Computed values

initially bare Si0.5Ge0.5(100), with buckled dimers (p(2×2)), after adsorbing 4.9 F per nm², removal of one surface atom as GeF4(g), 1.23 nm^2 surface supercell
functional: r2SCAN+rVV10
remark: not checked against measurements; a rebuilt layer, which a real surface needn't reach; an upper bound; one random arrangement of the alloy
removal energy (at the easiest site found, with any ligands taken from the surface): 7.96 eV

a single Ru adatom on one layer of pseudomorphic Zn on Cu(111)
functional: RPBE
remark: the same calculation in r2SCAN+rVV10 missed its lab check on metal adatoms; the adatom is metastable, as it's lower once it enters or rearranges the surface; functionals disagree on its spin; the added element's arrangement is assumed
adsorption energy from the free atom (negative if bound): -3.899 eV

t-Te, Zn at an interstitial site (Zn_{i})
functional: r2SCAN+rVV10
distance from the Zn atom to its nearest neighbour, Te (charge +2): 2.59 Å
distance from the Zn atom to its nearest neighbour, Te (charge 0): 2.53 Å

a-SiO2 with an OH site density of 4.1 sites/nm², reaction O-H* + Hf(MeCp)2Me(OMe) → O-Hf(MeCp)2(OMe)* + CH4 (Hf(MeCp)2Me(OMe) = methoxo(methyl)bis(methylcyclopentadienyl)hafnium) at a full inhibitor layer of acetic acid (bound by AcOH + OH* → C2H3O2* + H2O; 3.4 per nm²), less one molecule per cell,, in-plane cell area 1.45 nm², pressure of the gas 10 Pa
functional: transition-state theory on ωB97M-V//r2SCAN+rVV10
remark: not checked against measurements; one patch of a glass that a learned potential made; the slab has a lower form; with estimated vibrations
Arrhenius activation energy of the reaction from the adsorbed state (250 °C): 1.13 eV
log10 of the rate constant of the reaction from the adsorbed state in s⁻¹ (250 °C): 2.1
log10 of the reverse rate constant in s⁻¹ (250 °C): -8.5
log10 of the reaction probability per collision (250 °C): -6.7

a-HfO2 with an OH site density of 6.7 sites/nm², HfCl4 adsorbed on a full inhibitor layer of trimethoxy(phenyl)silane (bound by SiPh(OMe)3 + H* → SiC8H11O2* + CH4O; 2.5 per nm²), simulation cell cross-section 1.19 nm²
functional: transition-state theory on ωB97M-V//r2SCAN+rVV10
remark: not checked against measurements; one patch of a glass that a learned potential made; with estimated vibrations
Arrhenius activation energy of molecular desorption (250 °C): 1.13 eV
log10 of the rate constant of molecular desorption in s⁻¹ (150 °C): 5.2
log10 of the rate constant of molecular desorption in s⁻¹ (250 °C): 7.8
log10 of the rate constant of molecular desorption in s⁻¹ (350 °C): 9.5

Ge, C at an interstitial site (C_{i}), q = +1, 1 unpaired spin, defect density 1e20 cm⁻³, without phonon-carrier scattering
functional: r2SCAN + T-matrix and Boltzmann transport
remark: this method missed its lab check on dopants that give free carriers; leaves out scattering by the defect's spin or reorientation; rough, as its electronic state depends on the k-points
lattice thermal conductivity at 300 K (with only the defect's force-constant change, as if it had no mass): 34.8 W/(m K)

BiRe2O6 (space group C2/c), crystal structure from r²SCAN, cell edges b, c, a in order of increasing length
functional: PBEsol + Boltzmann transport with a constant mean free path
remark: not checked against measurements
transverse orbital magnetoresistance Δρ/ρ (averaged over three axes, with field times mean free path at 100 T nm): 1.6 %
transverse orbital magnetoresistance Δρ/ρ (averaged over three axes, with field times mean free path at 1000 T nm): 49 %
longitudinal orbital magnetoresistance Δρ/ρ (averaged over three axes, with field times mean free path at 100 T nm): 0.75 %
longitudinal orbital magnetoresistance Δρ/ρ (averaged over three axes, with field times mean free path at 1000 T nm): 17 %

NMe3 adsorbed on amorphous Si3N4 with 4.3 NH2 and 4.3 NH per nm², coverage 0.86 per nm², intact
functional: r2SCAN+rVV10
remark: one small patch, and a learned potential made the glass; the surface is metastable, as it has a lower form
net Bader charge on the adsorbate: 0.01 e
vacuum level shift on adsorption: -0.17 eV